Calculated properties

compound & space group & case & method & remark & result \\
\hline
CaAl2Te4 & P4/nbm & electrons & HSE06 with spin–orbit coupling & - & peak thermoelectric power factor per relaxation time at 300 K 3.8 ×10¹⁰ W/(m K² s); peak thermoelectric power factor per relaxation time at 600 K 12 ×10¹⁰ W/(m K² s); peak thermoelectric power factor per relaxation time at 900 K 22 ×10¹⁰ W/(m K² s) \\
GaNbO4 & P2/c & holes & r2SCAN with spin–orbit coupling & - & peak thermoelectric power factor per relaxation time at 300 K 31 ×10¹⁰ W/(m K² s); peak thermoelectric power factor per relaxation time at 600 K 47 ×10¹⁰ W/(m K² s); peak thermoelectric power factor per relaxation time at 900 K 49 ×10¹⁰ W/(m K² s) \\
Sn1 Sr2 & Pnma & holes & r2SCAN with spin–orbit coupling & The undoped crystal's own electrons and holes change the coefficient by 10 μV/K or more up to 10¹⁸ per cm³ at 600 K and up to 10¹⁹ at 900 K, and the second set's often at heavier doping and lower temperature too. Those values, of which some even have their sign reversed, hang on the gap, and on giving electrons and holes the same relaxation time. r2SCAN usually makes a gap too narrow. HSE06 gives these bands a gap of 0.57 eV & peak thermoelectric power factor per relaxation time at 300 K 4.9 ×10¹⁰ W/(m K² s); peak thermoelectric power factor per relaxation time at 600 K 9.8 ×10¹⁰ W/(m K² s); peak thermoelectric power factor per relaxation time at 900 K 14 ×10¹⁰ W/(m K² s) \\
Al2 Te5 & C2/m & CB electrons & HSE06 with spin–orbit coupling & - & (S²σ/τ)_max at T = 300 K subject to abs(S) ≥ 100 μV/K 4.9 ×10¹⁰ W/(m K² s); (S²σ/τ)_max at T = 600 K subject to abs(S) ≥ 100 μV/K 18 ×10¹⁰ W/(m K² s) \\